Calculated properties

crystal, space group, system, theory, result
SrRhZnIn, R3m, "(11-20) surface, 4.4 Å film", DFT (PBEsol), density of states N(E) averaged over approximately E_F ± 0.2 eV 0.664 states/eV per atom
Cu2ZnSnS4, I-4, "Bi substituting for Sn, 1 in 5", r2SCAN meta-GGA, M_tot per cell 0.924 μ_B; largest single-site spin moment (m_max) 0.085 μ_B
ZrMoO4(110) surface, #141, 8.8 Å film, HISS, largest single-site spin moment (m_max) 1.464 μ_B
Ga4AlN3P2, #5, "Si-for-Ga substitution (Si_Ga) (4-fold site), 1 in 12", r2SCAN meta-GGA, substitution energy 0.8 eV
ordered Hg0.8Zn0.2Se0.2Te0.8, #82, "neutral Te-site vacancy (V_Te), 30-atom cell, from the pure elements", PET-OMAD-S+D3(BJ) (machine-learned potential), E_f 1.6 eV
Ag3Sn, #139, -, BLYP, density of states N(E) averaged over approximately E_F ± 0.2 eV 0.304 states/eV per atom; average v_F 8.945 10⁵ m/s
MgSc2Mn, P4/mmm, -, HSE06 hybrid DFT, net spin moment 0.9 μB per atom
Co4NiAg3, #25, "Fe-for-Ni substitution (Fe_Ni), 1 in 4", r2SCAN meta-GGA, density of states N(E) averaged over approximately E_F ± 0.4 eV 0.683 states/eV per atom; DOS spin polarization near E_F -58.75 %; M_tot per cell 34.95 μ_B; largest single-site spin moment (m_max) 3.141 μ_B
Ti5AuIn4, #123, -, PET-MAD-S 1.6 (machine-learned potential), lowest zone-center optical phonon frequency (negative if imaginary) 40.75 1/cm
ordered Ba0.75Ca0.25Te, #13, "Se-for-Te substitution (Se_Te) (next to 4 Ba and 2 Ca), 4.17% Se", HSE06 hybrid DFT, lattice parameter a 8.421 Å; cell parameter along the b axis 9.731 Å; unit-cell parameter c 8.415 Å; mean dopant–neighbour distance over the 6 closest atoms 3.324 Å; ΔV_atom/V_atom -0.673 %
ZnGaAsS, #160, "In-for-Ga substitution (In_Ga), 1 in 13", r2SCAN meta-GGA, substitution energy 0.5 eV
sodium nickel oxide (NaNiO2), #59, "(100) facet, 4.2 Å film", r2SCAN meta-GGA, net spin moment 0.6 μB per atom